DFT results

Task: estimate the ωB97M-V//ωB97X-D3(BJ) result for an intermediate in the gas-phase ligand-exchange reaction AlH(CH₃)₂ + Al(C₂H₅)₃ → Al(C₂H₅)(CH₃)₂ + AlH(C₂H₅)₂ (singlet, both breaking and forming bonds present) (remark: not checked against measurements).
Answer: enthalpy change from the free reactants at 298 K -115.7 kJ mol⁻¹

Task: estimate the rev-vdW-DF2//r²SCAN+rVV10 result for initially bare Al(110), after adsorbing 13.3 O per nm² (0.90 nm² cell) (remark: a rebuilt layer, which a real surface needn't reach; r2SCAN+rVV10 missed its lab check on level shifts).
Answer: work function (WF) 4.51 eV and change in work function from the unmodified surface 0.25 eV